Calculated properties

compound	space group	case	functional	total-energy difference E − E_R3m [meV atom⁻¹]
4H-SiC	P63mc	started as P63mc	PET-MAD-S 1.6 (machine-learned potential)	1.12